Relaxed structures from a DFT study of a Ga vacancy near the interface of SiO2 on the polar faces of GaN

They can include metastable forms and reference structures, such as a clean host or a free molecule. Learned potentials proposed many of the starting structures, and made any amorphous part.

A periodic cell (Ga157H12N150O146Si66, charge +3), relaxed in HSE06:
531
Lattice="11.0371 11.4701 0 -11.9201 11.4701 0 0.483 -0.349 25.1699" pbc="T T T"
N -9.139 8.884 0.418
N -3.012 7.203 0.488
N 5.567 7.889 0.493
N -3.329 18.671 0.503
N -6.846 11.164 0.594
N -2.144 4.138 0.679
N 0.076 6.465 0.66
N -6.046 8.035 0.663
N -2.482 15.631 0.66
N 5.808 16.308 0.718
N -5.635 16.391 0.695
N 2.824 17.218 0.682
N -0.261 17.966 0.703
N 1.012 3.474 0.834
N 3.207 5.749 0.786
N -10.012 11.966 0.836
N 0.615 14.945 0.807
N -1.185 21.055 0.809
N -1.179 1.171 0.896
N -0.677 9.533 0.862
N 7.697 10.334 0.871
N -3.713 10.354 0.851
N 1.49 11.927 0.862
N -1.53 12.63 0.875
N 6.672 13.26 0.919
N -4.672 13.41 0.862
N 3.677 14.144 0.923
N -7.764 14.21 0.944
Ga -7.373 9.385 1.197
Ga -3.834 16.9 1.241
Ga 1.491 18.559 1.247
Ga -0.407 4.691 1.335
Ga -3.478 5.426 1.251
Ga -6.448 6.215 1.341
Ga 5.039 6.275 1.342
Ga -1.247 7.721 1.278
Ga 7.184 8.492 1.279
Ga -4.272 8.554 1.319
Ga -10.417 10.117 1.304
Ga -8.177 12.376 1.347
Ga -0.752 16.23 1.336
Ga -1.583 19.22 1.273
Ga 2.784 3.952 1.427
N 4.414 10.789 1.359
Ga -5.124 11.602 1.385
Ga -2.88 13.89 1.404
Ga 8.487 13.851 1.423
Ga 2.361 15.494 1.406
Ga 0.554 1.701 1.492
Ga 1.751 6.777 1.454
Ga 0.966 10.238 1.494
Ga -1.998 10.889 1.504
Ga 9.463 10.872 1.494
Ga 3.197 12.419 1.506
Ga 0.152 13.213 1.488
Ga 5.44 14.634 1.532
Ga -5.99 14.684 1.474
Ga 6.321 11.473 1.563
N 3.713 9.966 1.997
N -3.409 5.506 3.236
N 7.22 8.551 3.246
N -7.364 9.345 3.196
N 4.079 9.448 3.215
N -3.832 16.979 3.219
N 1.487 18.542 3.228
N -1.631 19.264 3.243
N -0.324 4.74 3.291
N -6.468 6.274 3.284
N 4.999 6.302 3.284
N 1.886 7.067 3.306
N -1.222 7.784 3.252
N -4.273 8.553 3.267
N -10.434 10.095 3.262
N -5.144 11.616 3.332
N -8.224 12.388 3.315
N 2.35 15.473 3.339
N -0.744 16.209 3.292
N 0.589 1.695 3.405
N -2.518 2.447 3.37
N 2.78 4 3.352
N 1.022 10.098 3.37
N -2.038 10.858 3.417
N 9.436 10.851 3.411
N 3.249 12.419 3.432
N 0.175 13.164 3.404
N -2.932 13.915 3.354
N -6.023 14.694 3.389
N 5.44 14.672 3.438
N 6.363 11.616 3.471
Ga -2.982 7.269 3.944
Ga 5.506 8.042 3.926
Ga -6.054 8.07 3.912
Ga -9.105 8.841 3.918
Ga -6.916 11.102 3.949
Ga -2.513 15.719 3.944
Ga 2.798 17.272 3.936
Ga -0.285 18.007 3.899
Ga -3.371 18.738 3.923
Ga -1.177 1.18 4.027
Ga 1.01 3.485 3.993
Ga -2.099 4.249 3.957
Ga -5.152 5.02 3.978
Ga 3.258 5.767 3.97
Ga 0.074 6.517 3.965
Ga 2.324 8.828 3.995
Ga -0.764 9.541 4
Ga -3.834 10.332 3.972
Ga 7.688 10.308 4.024
Ga -9.99 11.869 3.958
Ga -1.609 12.657 4.028
Ga -4.702 13.397 3.99
Ga -7.805 14.168 3.987
Ga 0.583 14.973 3.994
Ga -5.573 16.486 3.959
Ga -1.142 21.029 3.952
Ga 4.612 11.23 4.124
Ga 1.475 11.899 4.061
Ga 6.785 13.422 4.061
Ga 3.658 14.226 4.058
N 1.009 3.479 5.915
N -2.095 4.257 5.902
N -5.161 5.017 5.919
N 3.244 5.781 5.891
N 0.132 6.532 5.898
N -2.964 7.287 5.897
N -6.04 8.064 5.878
N 5.432 8.083 5.869
N -9.112 8.845 5.875
N 2.369 8.842 5.912
N -0.722 9.563 5.926
N -3.828 10.336 5.917
N -6.917 11.107 5.904
N -10.011 11.869 5.904
N -4.729 13.407 5.919
N -7.823 14.184 5.928
N 0.573 14.946 5.918
N -2.532 15.728 5.889
N -5.601 16.497 5.898
N 2.802 17.249 5.878
N -0.297 18.004 5.862
N -3.401 18.761 5.88
N -1.153 21.042 5.895
N -1.182 1.176 5.965
N 7.658 10.329 5.956
N 4.558 11.119 6.01
N 1.463 11.869 5.973
N -1.615 12.647 5.963
N 6.746 13.41 5.977
N 3.649 14.192 5.984
Ga -0.323 4.732 6.549
Ga 1.916 7.041 6.528
Ga -8.253 12.379 6.544
Ga -2.968 13.939 6.532
Ga -6.044 14.706 6.545
Ga -0.759 16.218 6.528
Ga 1.481 18.527 6.499
Ga -1.63 19.273 6.533
Ga 0.61 1.684 6.567
Ga -2.517 2.469 6.559
Ga 2.764 4 6.555
Ga -3.415 5.519 6.6
Ga -6.483 6.29 6.572
Ga 5.003 6.286 6.572
Ga -1.211 7.799 6.569
Ga -4.284 8.561 6.572
Ga 7.212 8.554 6.588
Ga -7.351 9.327 6.564
Ga 4.128 9.322 6.617
Ga -10.442 10.096 6.572
Ga 1.018 10.094 6.619
Ga -2.06 10.838 6.561
Ga 9.445 10.831 6.566
Ga -5.152 11.618 6.557
Ga 6.357 11.62 6.62
Ga 3.211 12.404 6.622
Ga 0.154 13.172 6.598
Ga 5.433 14.715 6.591
Ga 2.314 15.497 6.576
Ga -3.848 16.991 6.583
N 1.935 7.055 8.44
N 1.495 18.526 8.421
N 0.618 1.679 8.515
N 2.728 4.021 8.485
N -0.329 4.723 8.479
N -6.481 6.282 8.528
N 5.001 6.288 8.522
N -1.209 7.804 8.503
N -4.272 8.565 8.529
N 7.205 8.563 8.537
N -7.339 9.325 8.53
N -10.45 10.103 8.539
N -2.035 10.822 8.496
N 9.449 10.82 8.502
N -5.145 11.621 8.505
N -8.266 12.383 8.487
N 3.208 12.387 8.544
N 0.173 13.152 8.537
N -2.988 13.935 8.452
N 8.493 13.935 8.475
N -6.064 14.714 8.484
N 5.412 14.712 8.522
N 2.279 15.496 8.504
N -0.771 16.194 8.465
N -3.878 16.989 8.539
N -1.648 19.277 8.479
N -3.437 5.516 8.555
N 4.138 9.323 8.562
N 1.025 10.1 8.572
N 6.339 11.619 8.553
Ga 0.165 6.526 9.02
Ga -1.648 12.655 9.024
Ga 9.842 12.653 9.027
Ga -0.274 17.999 9.001
Ga -2.097 4.231 9.147
Ga -6.923 11.142 9.111
Ga -4.747 13.428 9.121
Ga -7.858 14.207 9.051
Ga 3.614 14.222 9.085
Ga -2.539 15.701 9.128
Ga 1.905 20.276 9.133
Ga 0.987 3.468 9.193
Ga 3.228 5.779 9.178
Ga -2.964 7.291 9.209
Ga -6.011 8.036 9.206
Ga 5.474 8.032 9.226
Ga 2.343 8.801 9.165
Ga -0.73 9.551 9.225
Ga 7.692 10.346 9.185
Ga -3.8 10.351 9.165
Ga 4.557 11.145 9.152
Ga -9.999 11.875 9.223
Ga 6.736 13.434 9.154
Ga 0.538 14.946 9.206
Ga -5.645 16.466 9.238
Ga 2.78 17.259 9.182
Ga -3.394 18.758 9.2
Ga -1.156 21.019 9.21
Ga 1.469 11.879 9.26
Ga 5.829 16.472 9.256
N 0.228 6.529 10.881
N -1.684 12.663 10.893
N 9.802 12.664 10.897
N -7.925 14.238 10.928
N -0.217 17.996 10.864
N 3.544 14.246 10.957
N -2.116 4.214 11.077
N 3.238 5.776 11.092
N -9.095 8.809 11.075
N 2.385 8.807 11.1
N -3.734 10.377 11.105
N 7.751 10.376 11.123
N -6.939 11.16 11.083
N 4.538 11.161 11.117
N -4.79 13.435 11.062
N 6.688 13.438 11.092
N -2.561 15.685 11.061
N 2.789 17.248 11.098
N 0.905 3.439 11.206
N -2.964 7.276 11.176
N -5.992 8.058 11.221
N 5.49 8.061 11.228
N -0.691 9.493 11.245
N 0.455 14.909 11.218
N -5.701 16.439 11.247
N -3.404 18.748 11.169
N -1.121 20.961 11.236
N -9.981 11.885 11.273
N 1.49 11.885 11.3
N 5.778 16.439 11.258
Ga -7.343 9.354 11.465
Ga 4.138 9.353 11.493
Ga -0.369 4.851 11.621
Ga -0.817 16.325 11.613
Ga 0.446 1.58 11.697
Ga -1.129 7.601 11.683
Ga -1.941 10.918 11.68
Ga 9.55 10.913 11.682
Ga -5.119 11.639 11.686
Ga 6.366 11.639 11.709
Ga -8.161 12.527 11.723
Ga -0.01 13.052 11.717
Ga -2.997 13.895 11.659
Ga 8.488 13.892 11.675
Ga -6.195 14.597 11.708
Ga 5.278 14.603 11.73
Ga -1.566 19.072 11.671
Ga 2.728 4.007 11.776
Ga -3.456 5.459 11.779
Ga 1.905 7.004 11.791
Ga 3.311 12.533 11.752
Ga 2.274 15.486 11.8
Ga -3.896 16.928 11.769
Ga 1.456 18.482 11.777
Ga -4.206 8.628 11.878
Ga 7.279 8.625 11.888
Ga -10.375 10.039 11.905
Ga 1.091 10.037 11.917
Ga 4.914 6.279 11.971
Ga 4.469 17.747 11.972
O -0.855 6.048 13.069
O -1.304 17.527 13.058
O -0.97 11.812 13.179
O 10.51 11.788 13.182
O -7.026 13.515 13.177
O 4.418 13.522 13.196
H 2.752 3.946 13.302
H 1.698 6.915 13.303
H 2.284 15.432 13.329
H 1.228 18.412 13.288
O -5.298 11.29 13.416
O 6.19 11.294 13.439
O 8.494 13.444 13.426
O -2.99 13.464 13.416
O -3.296 5.312 13.564
O 1.431 9.7 13.649
O -9.994 9.751 13.641
O -3.74 16.778 13.556
O -4.072 8.944 13.665
O 7.397 8.937 13.678
O 4.753 6.442 13.789
O 4.312 17.828 13.795
Si -2.111 12.404 14.246
Si -2.323 17.043 14.248
Si -1.88 5.577 14.258
Si 9.375 12.383 14.25
Si -4.419 10.358 14.381
Si 7.062 10.351 14.399
O -3.003 11.13 14.723
O 8.485 11.112 14.742
Si -6.98 13.871 14.787
Si 4.49 13.892 14.8
Si -9.1 9.474 14.934
Si 2.336 9.475 14.944
O 3.53 10.59 14.886
O -5.902 15.095 14.898
O 5.602 15.088 14.869
O -1.776 15.709 14.949
O 2.686 19.516 14.937
O -1.355 4.239 14.971
O 3.073 8.042 15.026
O -7.931 10.607 14.956
Si 3.896 6.657 15.144
Si 3.461 18.115 15.139
O 2.813 5.439 15.298
O -1.872 6.812 15.303
O -8.454 14.326 15.264
O 3.047 14.37 15.338
O -2.322 18.264 15.307
O 2.357 16.928 15.376
O -0.908 1.663 15.462
O -1.359 13.146 15.465
O 0.955 3.485 15.685
O -5.384 10.23 15.688
O 6.079 10.232 15.7
O -6.508 12.649 15.715
O 4.958 12.647 15.696
O 0.523 14.953 15.715
Si -0.609 3.186 15.936
Si 2.479 3.974 15.888
Si 4.701 11.062 15.909
Si -1.046 14.667 15.939
O -4.117 5.797 16.044
Si -6.746 11.062 15.963
Si 2.033 15.462 15.972
O -4.579 17.263 16.055
Si -5.175 15.741 16.197
Si 6.318 15.747 16.167
O 1.45 9.669 16.269
O 1.068 21.055 16.276
O -6.712 6.753 16.548
Si -2.985 6.911 16.457
Si -3.439 18.366 16.456
O 4.762 6.73 16.558
O -3.349 8.479 16.676
O 8.126 8.469 16.666
O -4.047 14.721 16.724
O 7.43 14.716 16.712
O -1.104 9.934 16.786
O -1.458 21.232 16.808
O -6.312 15.869 17.347
O 5.157 15.871 17.293
Si 0.358 9.605 17.421
O 4.136 10.828 17.407
O -1.159 3.308 17.474
O 2.674 4.033 17.468
Si 8.994 9.587 17.461
Si -2.551 9.653 17.468
O -7.235 10.808 17.486
O -1.598 14.813 17.472
Si 0.016 20.99 17.461
O 2.164 15.503 17.565
O -3.503 10.94 17.691
O 8.122 10.934 17.662
Si 5.235 5.888 17.884
O -2.395 6.433 17.887
Si 4.804 17.359 17.852
O -2.854 17.914 17.895
Si -2.686 3.155 18.048
O 0.334 8.116 18.095
Si -3.118 14.64 18.056
O 0.112 19.551 18.221
O -10.676 10.714 18.515
O 0.769 10.735 18.529
O -4.909 6.381 18.686
Si 2.669 4.841 18.84
O 6.559 6.376 18.75
O 8.098 13.237 18.833
O -3.334 13.253 18.837
O 3.996 5.778 18.921
Si 4.382 11.277 18.93
Si 7.527 11.738 18.943
O 3.615 17.224 18.931
O 1.344 5.763 18.993
O -2.125 9.221 18.979
O 9.354 9.151 18.99
Si -7.094 11.361 18.995
O 5.936 11.674 19.043
Si -3.979 11.785 19.002
Si 2.311 16.263 18.963
O -3.15 4.31 19.097
Si -3.387 5.916 19.059
O -3.589 15.789 19.11
Si -3.814 17.393 19.09
O -5.567 11.84 19.18
O -8.026 12.68 19.189
O 3.532 12.597 19.318
O 1.036 17.22 19.258
Si 0.823 7.244 19.363
Si 0.584 18.744 19.543
O 2.717 3.663 19.927
O 2.117 8.029 19.934
O 3.962 9.979 19.856
O -7.504 10.165 20.041
Si -10.829 11.284 20.019
Si 0.652 11.307 20.04
O 2.49 15.069 20.033
O 1.519 1.361 20.183
Si -8.95 13.568 20.185
O 1.848 19.532 20.176
Si -2.115 10.09 20.345
Si 9.363 10.062 20.327
O -3.413 11.04 20.337
O 8.03 10.984 20.318
O 1.151 12.828 20.26
Si 2.64 13.498 20.336
O -2.956 6.572 20.465
O -0.343 7.089 20.498
O -0.863 11.098 20.532
O 10.593 11.087 20.472
O -3.296 18.022 20.493
O -0.666 18.66 20.593
Si 2.74 9.3 20.666
Si -8.657 9.403 20.898
O -9.899 10.433 21.027
O 1.614 10.406 20.992
Si -1.76 7.33 21.238
Si -2.115 18.827 21.253
O -2.051 8.912 21.44
O -2.526 20.388 21.457
O -8.178 13.626 21.595
O 3.382 13.466 21.786
O 5.06 11.495 21.88
O 3.144 8.751 22.157
O -8.234 8.983 22.421
O -6.293 11.969 22.495
Ga 5.85 10.163 22.675
Si 4.474 12.752 22.726
O -1.83 6.731 22.787
Si -7.22 13.225 22.789
O -2.062 18.296 22.822
O 5.66 8.434 22.941
O 0.86 7.595 23.199
Si 2.217 8.401 23.425
O -5.789 9.055 23.439
O -6.435 14.506 23.449
O -0.433 4.482 23.53
O 2.346 5.136 23.542
O 5.6 13.613 23.496
O -3.456 15.561 23.509
O 4.501 15.922 23.478
O -0.803 16.095 23.538
O 1.931 16.531 23.536
O -4.606 17.8 23.546
O 0.727 19.149 23.508
O -1.786 2.16 23.631
O -3.143 4.373 23.594
O 4.984 5.966 23.649
O -4.504 6.6 23.624
O 0.911 12.245 23.613
O -1.783 13.631 23.559
O 1.074 1.166 23.735
Ga 0.653 5.872 23.809
O -3.176 8.642 23.824
O 8.218 8.561 23.848
O 9.714 10.674 23.797
Ga -5.811 10.816 23.776
O 7.014 10.881 23.821
O -4.031 11.252 23.824
O 3.873 18.4 23.762
Si 1.89 20.204 23.757
Si -2.95 7.059 23.907
O -9.801 10.23 23.867
O -1.471 10.545 23.877
O 3.569 11.985 23.92
O -8.258 12.589 23.925
Ga 6.152 15.396 23.915
Ga -5.184 15.769 23.93
Ga 0.377 17.399 23.902
Si -1.739 3.706 24.024
Si 5.995 7.271 23.977
Si -1.99 15.145 23.999
Si -3.17 18.514 23.953
Ga -0.66 0.857 24.097
Si -5.723 7.619 24.057
Ga -0.851 12.228 24.066
Si 3.382 16.87 24.05
O 1.99 9.804 24.23
Si 3.501 5.894 24.291
Si 8.324 10.102 24.291
Si -2.973 10.158 24.256
Si 2.095 11.444 24.273
Si -9.611 11.779 24.25
O 3.068 7.494 24.542
H 1.501 3.056 24.984
H -0.236 9.32 25.018
H -4.163 13.004 25.011
H 1.114 14.578 24.954
H -0.74 20.797 24.962
H 7.085 12.87 25.067
H 4.263 13.76 25.078
H -7.222 13.941 25.1
